| compound | symmetry | theory | remark | highest zone-center phonon [cm⁻¹] |
|---|---|---|---|---|
| Li2CS3 | P21/m | rVV10 | without LO-TO splitting | 922 |
| Au1 Pd2 | I4/mmm, tetragonal | r2SCAN | without LO-TO splitting | 186 |